* AlMoV$_{2}$ [Immm]: DFT (r2SCAN) density of states within about 0.4 eV of the Fermi level 1.044 states/eV per atom
* NaAuICl [R3m]: WC formation energy -0.81 eV/atom
* Sn$_{3}$GeSi$_{6}$ [R3m], +1.12% shear strain between [0001] and [11-20]: r2SCAN+D3(BJ)-ATM (remark: doubtful: the gap is so narrow that the bands may be crossed or inverted) calculated smallest direct gap 0.126 eV
* Al$_{3}$GaN$_{4}$ [R3m], at 8 GPa: DFT-PBEsol lowest optical phonon at the zone centre (negative if imaginary) 123.8 cm⁻¹, mean lattice thermal conductivity at 300 K 148.0 W/(m K), lattice thermal conductivity across the c axis at 300 K 187.0 W/(m K), mean lattice thermal conductivity at 300 K with a single isotope of each element 155.2 W/(m K)